DFT results

With a collision-limit estimate on ωB97M(2)//PBE0-D3(BJ), we obtain for the gas-phase reaction LaCl2(NiPr2) → LaCl2 + NiPr2 (remark: not checked against measurements) an upper limit of log10 k∞ (k∞ in s⁻¹) at 200 °C of -21.9, an upper limit of log10 k∞ (k∞ in s⁻¹) at 300 °C of -14.7 and an upper limit of log10 k∞ (k∞ in s⁻¹) at 400 °C of -9.6.

Calculations on Ta replacing Hf in ordered Hf0.5Zr0.5O2 in Cmmm, #65 with HSE06 hybrid DFT (remark: a charge may not be stable; the carriers may be the host's own; a further charge may be stable; this method missed its lab check) yield a lowest stable charge state of -3 e.

With r2SCAN meta-GGA, we obtain for the recoil ejection of Si from the surface of bare Si0.5Ge0.5(100), with buckled dimers (p(2×2)) (kick 25° from the outward normal at a random open azimuth to the Si atom, which has 3 Si-Ge bonds to the surface and lies 0.88 Å below the highest atom, 1.22 nm² cell at 0 K) (remark: Bader's method divides the host's own bonds unreliably) a net Bader charge of the kicked silicon atom prior to recoil of 0.23 e and a pre-recoil average Bader net charge of the germanium atoms bonded to it of -0.16 e.

With ωB97X-D3(BJ), we obtain for gaseous Mo(NHSi(OSiH3)3)(OH)F4 a total dipole moment of 6.32 D.

With r²SCAN+rVV10, we obtain for free-standing pristine hexagonal bilayer SiO2 an E_HOMO vs. vacuum of -8.43 eV and a lowest unoccupied eigenvalue aligned to the vacuum level of -2.34 eV.

Calculations on fcc Cu symmetric tilt Σ5 (310)/[001] GB with Ag solute (most compressed Cu substitutional site, solute coverage 1/0.81 nm⁻²) with r2SCAN meta-GGA (remark: this method missed its lab check) yield an impurity segregation energy with respect to the substitutional position in bulk Cu (negative = attractive) of -0.11 eV.

Calculations on a Zn atom (bonded to 2 C) of gaseous diethylzinc (ZnEt2) (free molecule) with RPBE ΔSCF on r²SCAN+rVV10 geometries (remark: its lab check passed, but lacked some of these elements; its calibration, in a metal, may not carry over) yield a Zn 2p3/2 XPS binding energy on the vacuum scale with single-line experimental calibration of 1028.28 eV.

Calculations on an O atom (bonded to 3 Ga; 3.10 Å from the defect) at interstitial H (charge +1; as a hydroxyl; nearest metals Ga at 2.3 Å, Ga at 2.4 Å, Zn at 2.4 Å, Ga at 2.7 Å and Ga at 2.8 Å) in a-GaZnO (Ga:Zn = 5:1) with r2SCAN meta-GGA (remark: such values missed their lab check; a learned potential made the glass) yield a nuclear quadrupole coupling constant C_Q of ¹⁷O of 4.99 MHz and an EFG asymmetry parameter η of 0.23.

With HSE06 hybrid DFT, we obtain for cubic Laves phase Be2Cu (r2SCAN-optimized geometry) a Sharvin conductance per unit area through the (001) plane of 0.581 ×10¹⁵ S/m², a Sharvin conductance per unit area through the (110) plane of 0.569 ×10¹⁵ S/m² and a Sharvin conductance per unit area through the (111) plane of 0.561 ×10¹⁵ S/m².

Calculations on the reaction W(CO)6 → W(CO)5* + CO* on bare TiN(100) (1.16 nm² cell) with r²SCAN+rVV10 yield a W–C separation at the saddle point for the bond that breaks of 2.50 Å, a lower bound on the magnitude of the imaginary vibrational frequency at the transition state of 169 cm-1 and a zero-point correction to the TS energy referenced to the separated reactants of -0.05 eV.

Calculations on the gas-phase reaction Hf(MeCp)2(CH3)2 + SiH3NHSiH3 → Hf(N(SiH3)2)(MeCp)(CH3)2 + MeCpH (second reactant: a molecular model of an imide bridge; surface modeled: silicon nitride; MeCpH: 1-methylcyclopentadiene) with transition-state theory with Eckart tunneling on PBE0-D3(BJ)//ωB97X-D3(BJ) (remark: not checked against measurements) yield a log₁₀ of the rate coefficient in cm³ molecule⁻¹ s⁻¹ at 100 °C in the high-pressure limit of -32.6, a log₁₀ of the rate coefficient in cm³ molecule⁻¹ s⁻¹ at 200 °C in the high-pressure limit of -29.3, a log₁₀ of the rate coefficient in cm³ molecule⁻¹ s⁻¹ at 300 °C in the high-pressure limit of -27.0 and a log₁₀ of the rate coefficient in cm³ molecule⁻¹ s⁻¹ at 400 °C in the high-pressure limit of -25.4.

Calculations on the reaction RuO(PhEt)* → Ru(PhEt)* + O* on Ru(0001) (PhEt: ethylbenzene) with RPBE//rev-vdW-DF2 (remark: this method puts whole depositions too far uphill) yield a reaction energy relative to isolated adsorbed species, without coadsorbate interactions of -0.48 eV.

With transition-state theory on ωB97M-V//r²SCAN+rVV10, we obtain for the reaction Ge-H* + SiH3Me → Ge-SiH2Me* + H2 (SiH3Me = methylsilane) on H-terminated Ge(100)-(2×1), one H per surface dimer atom (1.28 nm² slab cell, gas phase at 10 Pa) (remark: r2SCAN+rVV10 missed its lab check on sticking probabilities; other bonds change too) a common logarithm of the net per-site reaction rate in s⁻¹ at 150 °C, competition from other reactions ignored of -21.0, a common logarithm of the net per-site reaction rate in s⁻¹ at 250 °C, competition from other reactions ignored of -16.8, a common logarithm of the net per-site reaction rate in s⁻¹ at 350 °C, competition from other reactions ignored of -13.9 and a common logarithm of the net per-site reaction rate in s⁻¹ at 450 °C, competition from other reactions ignored of -11.8.

Calculations on a surface Ir atom (bonded to O and 9 Ir, and to In of the adsorbate; 1.2 Å below the adsorbate-free surface's top heavy atom; one of 3 alike) beside intact adsorbed InMe3 on p(2×2)-O/Ir(111) (0.25 ML, fcc hollow) (adsorption density 0.98 nm⁻²) with r²SCAN+rVV10 (remark: at best metastable, as a reacted form is lower) yield a r(Ir-O) of 2.04 Å, a shortest Ir–Ir bond of 2.59 Å, a maximum Ir–Ir bond length of 2.84 Å and a distance from surface Ir to the bonded In atom of the adsorbate of 3.17 Å.

Calculations on the K–Mo pair (neutral atoms, isolated) (lowest electronic state found, relative to the separated-atom limit) with scalar-relativistic r²SCAN (remark: not checked against measurements) yield an interaction energy at a separation of 2 Å of 3.060 eV, an interaction energy at a separation of 2.2 Å of 1.581 eV, an interaction energy at a separation of 2.4 Å of 0.727 eV, an interaction energy at a separation of 2.6 Å of 0.186 eV, an interaction energy at a separation of 2.8 Å of -0.156 eV and an interaction energy at a separation of 3 Å of -0.362 eV.

With PBEsol on r²SCAN geometries, we obtain for the model's 26 W atoms bonded to 14 W in the electrode in a stack of orthorhombic Hf0.5Zr0.5O2 MIM structure with W(001) electrodes (remark: atoms' shifts narrowly missed their lab check; one small model of the interface) a mean W 4f XPS binding-energy shift (initial-state approximation, referenced to the mean line position inside the electrode) of 0.00 eV, a lower end of the range of initial-state W 4f XPS shifts relative to the mean line within the electrode of -0.06 eV and a W 4f ΔBE (initial state, max) vs. the electrode-interior average of 0.06 eV.